Formula	Space group	Case	Theory	Remark	Heat of formation [eV per atom]	experiment
RuFeCTe	Pmn2_1	-	DFT-PBEsol	not the ground state	0.43	-
MnFePtNi	Pmmm	-	DFT (LDA)	doubtful: it includes the strain energy of another functional's geometry	-0.11	-
CuGeAs	F-43m	-	DFT (LDA)	-	0.09	-
ordered SnSe0.5S0.5	Pmc2_1	-	PET-OMAD-S (machine-learned potential)	doubtful: it includes the strain energy of another functional's geometry	-0.46	-
TaNbV	Imma	-	DFT-PBE	-	0.02	-
Li3Ga2FeS6	-	2D form	r2SCAN+rVV10	not the ground state	-0.88	-
magnesium metatitanate	P4mm	-	DFT (LDA)	-	-3.11	MgTiO3 (geikielite, rhombohedral, R-3): formation enthalpy -1573 kJ/mol (298 K)
Ga3Al4P4As3	R3m	-	DFT-PBE	-	-0.48	-
InGaTe3	P63/mmc	-	DFT-r2SCAN	-	-0.18	-
Al5P2As3	Imm2	-	PET-MAD-S 1.6 (machine-learned potential)	-	-0.66	-
Ni2Ga	P6_3/mmc	-	DFT-PBEsol	-	-0.36	-
RbPb2AsBr2	P-6m2	-	DFT-PBE	-	-0.86	-
ordered Ge0.5Sn0.5O2	P2_1/c	-	revPBE	doubtful: it includes the strain energy of another functional's geometry	-1.42	-
Cs4CdAsP	R3m	-	optB86b-vdW	-	-0.43	-
TlGaSeTe	Fmmm	-	DFT-PBE	doubtful: it includes the strain energy of another functional's geometry	-0.44	-
ordered CuTa0.5Nb0.5S3	Pmc2_1	-	MACE-MPA-0 (machine-learned potential)	-	-0.74	-
HfSiC2	P3m1	-	DFT (LDA)	doubtful: it includes the strain energy of another functional's geometry	-0.07	-
ordered GaSbS1.5Te1.5	Cm	-	PBE+D3(BJ)	-	-0.31	-
ordered Sn0.5GeSi1.5N4	Pm	-	DFT-PBE	doubtful: it includes the strain energy of another functional's geometry	-0.47	-
BiRuAl2O6	R3	-	DFT-PBE	doubtful: it includes the strain energy of another functional's geometry	-1.78	-
ordered SnS0.5Te0.5	P4/mmm	-	DFT-PBE	-	-0.27	-
NaTaN2	R-3m	-	DFT-r2SCAN	-	-0.87	-
Ru4CoPtNi2	P4/mmm	-	DFT-PBE	doubtful: it includes the strain energy of another functional's geometry	0.16	-
ZrMoS4	P-6m2	-	revTPSS	doubtful: it includes the strain energy of another functional's geometry	-1.05	-
GeTiO3	Amm2	-	DFT-PBE	-	-2.18	-
Cs2Au2Br5Cl	Fmm2	-	DFT-PBEsol	doubtful: it includes the strain energy of another functional's geometry	-1.02	-
MoWNi	P3m1	-	PET-OMat-S (machine-learned potential)	-	0.28	-
Hf4CP4	I4/mmm	-	SCAN	doubtful: it includes the strain energy of another functional's geometry	-0.62	-
K2NiAs2	Cmcm	-	MACE-MPA-0 (machine-learned potential)	-	-0.43	-
Co2Ni3Si10	R-3m	-	SevenNet-l3i5 (machine-learned potential)	-	-0.43	-
rhenium ditelluride	Pnma	-	DFT-r2SCAN	doubtful: it includes the strain energy of another functional's geometry	0.01	-
W2MoTe6	P3m1	-	r2SCAN+rVV10	-	-0.15	-